{"formula": "AgCd2CCl", "sg": "P4/mmm, tetragonal", "xc": "DFT (PBE)", "second-order elastic constant C13 [GPa]": 54.52, "second-order elastic constant C33 [GPa]": 119.5, "second-order elastic constant C44 [GPa]": 17.05, "VRH Poisson's ratio": 0.352, "longitudinal sound velocity vl (polycrystalline) [km s⁻¹]": 3.942, "transverse wave speed cT in a polycrystalline solid [km s⁻¹]": 1.883}
{"formula": "Al4Te2SeS", "sg": "P3m1", "xc": "PBE+D3(BJ)", "second-order elastic constant C13 [GPa]": 11.60, "second-order elastic constant C33 [GPa]": 33.42, "second-order elastic constant C44 [GPa]": 9.41}
{"formula": "SiSn", "sg": "R-3m", "xc": "DFT (PBEsol)", "second-order elastic constant C13 [GPa]": 40.64, "second-order elastic constant C33 [GPa]": 114.1, "second-order elastic constant C44 [GPa]": 22.87, "VRH Poisson's ratio": 0.331, "empirically estimated Vickers hardness [GPa]": 3.070, "longitudinal sound velocity vl (polycrystalline) [km s⁻¹]": 4.196}
{"formula": "InLiS", "sg": "P4/mmm, tetragonal", "xc": "DFT (PBE)", "second-order elastic constant C13 [GPa]": 1.29, "second-order elastic constant C33 [GPa]": 121.9, "second-order elastic constant C44 [GPa]": 9.31, "VRH Poisson's ratio": 0.255, "longitudinal sound velocity vl (polycrystalline) [km s⁻¹]": 3.745, "transverse wave speed cT in a polycrystalline solid [km s⁻¹]": 2.148}
{"formula": "1T-NbSe2", "sg": "P-3m1, trigonal", "xc": "PBE+D3(BJ)", "second-order elastic constant C13 [GPa]": 18.44, "second-order elastic constant C33 [GPa]": 64.90, "second-order elastic constant C44 [GPa]": 25.05, "VRH Poisson's ratio": 0.205}
{"formula": "ordered AlAs0.5Sb0.5", "sg": "P-4m2, tetragonal", "xc": "DFT (PBE)", "second-order elastic constant C13 [GPa]": 39.99, "second-order elastic constant C33 [GPa]": 88.57, "second-order elastic constant C44 [GPa]": 43.08, "VRH Poisson's ratio": 0.246, "empirically estimated Vickers hardness [GPa]": 5.213, "longitudinal sound velocity vl (polycrystalline) [km s⁻¹]": 5.143}
{"formula": "InScAl2N4", "sg": "P3m1, trigonal", "xc": "DFT (PBE)", "second-order elastic constant C13 [GPa]": 101.3, "second-order elastic constant C33 [GPa]": 267.8, "second-order elastic constant C44 [GPa]": 60.60, "VRH Poisson's ratio": 0.303, "longitudinal sound velocity vl (polycrystalline) [km s⁻¹]": 7.578, "transverse wave speed cT in a polycrystalline solid [km s⁻¹]": 4.032}
{"formula": "MoSeTe", "sg": "P-6m2", "xc": "DFT-LDA", "second-order elastic constant C13 [GPa]": 17.82, "second-order elastic constant C33 [GPa]": 69.56, "second-order elastic constant C44 [GPa]": 26.94, "VRH Poisson's ratio": 0.202}
{"formula": "Zn2TiGeO6", "sg": "R3, rhombohedral", "xc": "DFT (PBE)", "second-order elastic constant C13 [GPa]": 97.16, "second-order elastic constant C33 [GPa]": 248.3, "second-order elastic constant C44 [GPa]": 70.50, "VRH Poisson's ratio": 0.294, "longitudinal sound velocity vl (polycrystalline) [km s⁻¹]": 7.128, "transverse wave speed cT in a polycrystalline solid [km s⁻¹]": 3.846}
{"formula": "WGeSi", "sg": "I4mm, tetragonal", "xc": "DFT (PBEsol)", "second-order elastic constant C13 [GPa]": 106.6, "second-order elastic constant C33 [GPa]": 459.3, "second-order elastic constant C44 [GPa]": 179.0}
{"formula": "InScNP", "sg": "P3m1", "xc": "DFT-LDA", "second-order elastic constant C13 [GPa]": 63.52, "second-order elastic constant C33 [GPa]": 144.7, "second-order elastic constant C44 [GPa]": 21.43}
{"formula": "ordered In0.5Ga0.5S", "sg": "R3m, rhombohedral", "xc": "PBEsol+D3(BJ)", "second-order elastic constant C13 [GPa]": 18.62, "second-order elastic constant C33 [GPa]": 55.93, "second-order elastic constant C44 [GPa]": 18.88}